DFT results

ScCu2Zn [Fm-3m] by DFT (PBEsol) -> B0 113 GPa
Zn6TeS5 [P31m] by PET-OMat-S+D3(BJ) (machine-learned potential) -> B0 69 GPa
YPdAl₅ [P4/mmm] by DFT (PBEsol) -> B0 96 GPa
SrZn₄Ge₃ [P4/mmm] by DFT (PBEsol) -> B0 67 GPa